compound  functional  result
NbIr<sub>3</sub>(110) on a CdO(100) substrate, lattice match 2  r²SCAN+rVV10  shortest distance across 1.94 Å; interface dipole 0.316 eV
Fm-3m Pt(111) on R-3 La4Ti3O12(0001)  r²SCAN+rVV10  shortest distance across 2.38 Å; interface dipole 2.87 eV
P21/m Ta2Se3(10-1) on Fm-3m MgS(100)  r²SCAN+rVV10  shortest distance across 3.11 Å; interface dipole 0.0113 eV
IrO<sub>2</sub>(100) on a tetragonal GeO<sub>2</sub>(110) substrate, lattice match 3  r²SCAN+rVV10  shortest distance across 2.22 Å; interface dipole 0.338 eV
DyH<sub>2</sub>(111) on a rhombohedral Al<sub>2</sub>O<sub>3</sub>(0001) substrate  r²SCAN+rVV10  shortest distance across 1.75 Å; interface dipole 0.0505 eV
Im-3m Mo(100) on Fm-3m LiF(100)  r²SCAN+rVV10  shortest distance across 2.51 Å; interface dipole 2.07 eV
YH<sub>2</sub>(111) on a SrO(100) substrate  r²SCAN+rVV10  shortest distance across 2.24 Å; interface dipole 1.70 eV
trigonal SiO<sub>2</sub>(10-10) on a MgPSe<sub>3</sub>(0001) substrate  r²SCAN+rVV10  shortest distance across 1.60 Å
ZnTe(110) on a SiO<sub>2</sub>(100) [P4<sub>1</sub>2<sub>1</sub>2] substrate  r²SCAN+rVV10  shortest distance across 1.83 Å
SnS<sub>2</sub>(0001) on a 6H SiC(10-10) substrate, lattice match 3  r²SCAN+rVV10  shortest distance across 1.79 Å; interface dipole 0.528 eV
Nb<sub>2</sub>Se(001) on a NaCl(100) substrate  r²SCAN+rVV10  shortest distance across 3.01 Å; interface dipole 0.407 eV
Al(100) on a PrOCl(001) substrate  r²SCAN+rVV10  shortest distance across 3.20 Å; interface dipole 0.323 eV
TiN(100) on a BaO<sub>2</sub>(001) substrate  r²SCAN+rVV10  shortest distance across 1.70 Å; interface dipole -0.0404 eV
P63/mmc Ti(0001) on R-3 MgTiO3(0001)  r²SCAN+rVV10  shortest distance across 1.96 Å; interface dipole 2.58 eV
P63/mmc Ti3Al(0001) on F-43m CuBr(110)  r²SCAN+rVV10  shortest distance across 2.42 Å; interface dipole -0.510 eV
IrO<sub>2</sub>(100) on a tetragonal HfO<sub>2</sub>(100) substrate  r²SCAN+rVV10  shortest distance across 1.92 Å; interface dipole 1.88 eV
I4/mmm In(101) on P4/nmm AgLaOS(001)  r²SCAN+rVV10  shortest distance across 2.69 Å; interface dipole 0.137 eV
BiOCl(001) on a cubic C(100) substrate  r²SCAN+rVV10  shortest distance across 2.91 Å
Mg(10-11) on a CaO(100) substrate  r²SCAN+rVV10  shortest distance across 2.12 Å; interface dipole 2.81 eV
Gd<sub>2</sub>BiO<sub>2</sub>(101) on an In<sub>4</sub>Sn<sub>3</sub>O<sub>12</sub>(001) substrate  r²SCAN+rVV10  shortest distance across 2.07 Å; interface dipole -2.90 eV
RuO<sub>2</sub>(110) on a MgPdF<sub>6</sub>(21-3-2) substrate  r²SCAN+rVV10  shortest distance across 1.98 Å; interface dipole -2.02 eV
TiTe<sub>2</sub>(0001) on a Li<sub>2</sub>S(110) substrate  r²SCAN+rVV10  shortest distance across 3.15 Å; interface dipole 0.0849 eV
Pd<sub>13</sub>Te<sub>3</sub>(100) on a KCl(100) substrate  r²SCAN+rVV10  shortest distance across 2.71 Å; interface dipole 1.79 eV
Fm-3m Au(110) on R-3c GaF3(10-14)  r²SCAN+rVV10  shortest distance across 2.42 Å; interface dipole -2.76 eV
Ru(0001) on a BaHI(001) substrate  r²SCAN+rVV10  shortest distance across 2.73 Å; interface dipole 1.24 eV
Ta<sub>2</sub>N(0001) on a 4H SiC(10-10) substrate, lattice match 2  r²SCAN+rVV10  shortest distance across 2.11 Å; interface dipole 0.367 eV
hexagonal La(0001) on a hexagonal GaN(0001)A substrate  r²SCAN+rVV10  shortest distance across 2.35 Å; interface dipole -0.617 eV
IrO<sub>2</sub>(101) on a MgB<sub>9</sub>N(10-11) substrate  r²SCAN+rVV10  shortest distance across 1.42 Å; interface dipole 0.466 eV
SrHg(111) on an AlN(11-20) substrate  r²SCAN+rVV10  shortest distance across 2.51 Å; interface dipole -0.973 eV
Fe(110) on a ZnSiN<sub>2</sub>(010) substrate  r²SCAN+rVV10  shortest distance across 2.04 Å; interface dipole 0.526 eV
Pm-3m TbZn(110) on P63mc GaN(11-20)  r²SCAN+rVV10  shortest distance across 2.13 Å; interface dipole -0.968 eV
Cmcm ScGe2(021) on P63/mmc CaIn2P2(10-10)  r²SCAN+rVV10  shortest distance across 2.35 Å; interface dipole 0.860 eV